Calculated properties

formula & system & method & defect formation enthalpy ΔH_f [eV] \\
\hline
ZnGa2O4 spinel & point defect V(Zn)[0], supercell size: 28 atoms, reference: pure elements & DFT-r2SCAN & 6.94 \\